DFT results

gaseous WCl2Br3⁻, triplet, anion of: tribromodichlorotungsten | ωB97X-D3(BJ) | maximum Br-W-Cl angle: 120 ° | Cl–W–Cl interatomic angle: 120 °